When ScAl2LaO6 (P3m1) is calculated with LAK (remark: doubtful: it includes the strain energy of another functional's geometry), the ΔEf is -3.01 eV/atom. We ran PBE on AlScCu2O4 (P2/m) and found that its ΔEf is -2.18 eV/atom. We ran PET-OMat-S (machine-learned potential) on AlInP2 (P-6m2) and found that its ΔEf is -0.12 eV/atom. We ran PET-MAD-S 1.6 (machine-learned potential) on AgZn2InSe4 (Pm) and found that its ΔEf is -0.65 eV/atom. When RbMnPdF5 (Imma) is calculated with PBE+U, the ΔEf is -2.49 eV/atom. When Cd2ZnF6 (Immm) is calculated with PET-MAD-S 1.6 (machine-learned potential) (remark: doubtful: it includes the strain energy of another functional's geometry), the ΔEf is -2.48 eV/atom. We ran r2SCAN on HCrO2 (Cmcm) and found that its ΔEf is -1.90 eV/atom. As measured, Cr2O3(H2O) (phase not stated) has a formation enthalpy of -358 kcal/mol (298 K). We ran PET-MAD-S 1.6 (machine-learned potential) on Sn3As4 (P63/m) and found that its ΔEf is 0.16 eV/atom. When YTh (Pm-3m) is calculated with PBEsol, the ΔEf is 0.15 eV/atom. We ran SevenNet-0 (machine-learned potential) on Pb2LuAsSe6 (P4/mmm) and found that its ΔEf is -0.40 eV/atom. When SnSrSe2 (R-3m) is calculated with r²SCAN+rVV10 (remark: doubtful: it includes the strain energy of another functional's geometry), the ΔEf is -1.35 eV/atom. We ran PBE on AlInN2 (P3m1) and found that its ΔEf is -0.50 eV/atom. When InGa4Sb5 (R3m) is calculated with PET-OMAD-S (machine-learned potential), the ΔEf is -0.10 eV/atom. When wurtzite cadmium sulfide (P63mc) is calculated with optB88-vdW, the ΔEf is -0.80 eV/atom. Experimentally, CdS (P63mc) has a formation enthalpy of -162 kJ/mol, or -0.84 eV/atom (α (hexagonal), 298 K). When ZrNbPb2O6 (P4/mmm) is calculated with AM05 (remark: doubtful: it includes the strain energy of another functional's geometry), the ΔEf is -2.16 eV/atom. We ran PBE on Mo4Se3Te5 (Pm) (remark: doubtful: it includes the strain energy of another functional's geometry) and found that its ΔEf is -0.41 eV/atom.